DFT results

trigonal Ga2Al4P5As (P3m1), -4.5% isotropic strain within the (0001) plane / TASK / median photon energy hν for optical transitions 6.043 eV
alpha-tantalum hemicarbide, +3% isotropic strain within the (11-20) plane / TASK (remark: doubtful) / average electron speed at the Fermi level 4.668 10⁵ m/s
tetragonal YZr2N3 (I4/mmm) / PET-OMAD-S (machine-learned potential) / atomic volume 12 Å³ per atom
hexagonal In3Sn (P6_3/mmc) / MACE-MPA-0 (machine-learned potential) / E_f 0.0 eV per atom
3R-molybdenum diselenide (R3m), under uniaxial strain of +2% in the [0001] direction / r2SCAN+D3(BJ) / m_e* 0.62 m_e; vs measured: MoSe2 (P63/mmc): electron mass = 0.8 m_e (monolayer)
trigonal InSnCrCl6 (P3), +3% [1-100]/[11-20] shear strain / HSE06 (remark: doubtful) / m_e* 1.42 m_e
tetragonal CaCo2AsP (I4mm) / PBEsol+DMFT / long-time d-shell moment in the paramagnet (maximum over sites) 0.345 Bohr magnetons / largest instantaneous d-shell moment m_inst 1.390 Bohr magnetons / effective mass enhancement 1.606
orthorhombic ordered Cd0.25Hg0.75S (Pmm2) / GGA-PBEsol / atomic volume 25 Å³ per atom
CdZn7Se8 (P3m1) / r²SCAN / m_e* 0.13 m_e
CdSc2Zr (P4/mmm), +2.25% biaxial strain in the (001) plane / PET-OMat-S (machine-learned potential) / strain energy per atom 5.525 meV atom⁻¹ / mean in-plane stress (negative in compression) 1.900 GPa
triclinic ordered Hf0.5Ti0.5MoO5 (P-1) / r2SCAN+rVV10 / theoretical minimum vertical band gap 2.734 eV
trigonal ordered MoReS3.5Se0.5 (P3m1), pressurized to 1 GPa / rVV10 / atomic volume 18 Å³ per atom
orthorhombic Mg2InSbN4 (Pmn2_1) / GW (G₀W₀@PBEsol) / theoretical E_gap 2.0 eV
cubic LaSn2TaO6 (Fm-3m) / GGA-PBEsol (remark: without LO-TO splitting) / ω_max(Γ) 854 cm⁻¹
GaOBr (Pmmn) / rVV10 / m_e* 0.23 m_e
monoclinic cobalt diselenide (C2/m) / LDA / N(E) within ~0.2 eV of E_F 0.367 states/eV per atom
cubic cesium hexafluorostannate (Fm-3m) / HSE06 / theoretical minimum vertical band gap 8.164 eV
Si2C3 (Imm2) / r2SCAN+rVV10 / N(E) within ~0.2 eV of E_F 0.126 states/eV per atom
monoclinic C14H24Ge2 (C2/m) / r²SCAN (remark: doubtful: it includes the strain energy of another functional's geometry) / E_f -0.1 eV per atom
orthorhombic C7H13Cl2N (P2_12_12_1), pressurized to 0.5 GPa / HSE06+D3(BJ) (remark: doubtful: the cell isn't fully relaxed) / lowest ω_opt(Γ) (< 0 if imaginary) 31.94 cm⁻¹
orthorhombic ordered Ge0.25Si0.75O2 (Cmmm) / rigid-ion Morse (force field) / atomic volume 9 Å³ per atom
trigonal RuCo2NiSi2 (P3m1) / PET-OMat-S (machine-learned potential) / lowest ω_opt(Γ) (< 0 if imaginary) 148.6 cm⁻¹
tetragonal Zr4N5 (I4/m) / PET-OMAD-S (machine-learned potential) / bulk elastic modulus 203 GPa
Rh3ReAs4 (Pm), -2% biaxial strain in the (001) plane / GGA-PBEsol / atomic volume 15 Å³ per atom
monoclinic NaAuTe2 (C2/m), +2% isotropic strain within the (001) plane / HSE06 / theoretical E_gap 0.0 eV
SiGeO4 (I-4) / GGA-PBEsol (remark: doubtful: two programs disagree under PBEsol) / imaginary refractive index (193 nm) 0.577
monoclinic BaSbAs2 (C2/m) / PET-MAD-S 1.6 (machine-learned potential) / arithmetic mean of the Voigt and Reuss shear moduli 19.94 GPa / Young's modulus (Voigt–Reuss–Hill average) 49.84 GPa / ν (Hill average) 0.250 / polycrystalline longitudinal sound velocity 3.268 km/s / speed of sound (shear waves, polycrystal) 1.887 km/s / Debye temperature (elastic) 200.0 K
orthorhombic ordered Ba0.25Ca0.75S (Cmmm), ordered, space group Imma / HSE06 / theoretical E_gap 3.2 eV
SrLa2Zn3Ag3 (P-62m) / vdW-DF3-opt1 / N(E) within ~0.2 eV of E_F 0.765 states/eV per atom
orthorhombic Ru2PdNi3GeSi2 (Amm2), Amm2 configuration, 33% heteroatomic pairs / PET-OMat-S (machine-learned potential) / relative energy vs. the Amm2 ordering with 67% heteroatomic pairs -10.89 meV atom⁻¹
rhombohedral RbKSrCr2O8 (R3m), +4.5% (0001) biaxial strain, out-of-plane dimension fixed / HSE06 / theoretical minimum vertical band gap 4.579 eV / strain energy per atom 15.15 meV atom⁻¹ / mean in-plane stress (negative in compression) 3.053 GPa
rhombohedral InGa6N4As3 (R3m), +1% (0001) biaxial strain, out-of-plane dimension fixed / GGA-PBEsol / N(E) within ~0.4 eV of E_F 0.119 states/eV per atom / strain energy per atom 2.300 meV atom⁻¹ / mean in-plane stress (negative in compression) 2.166 GPa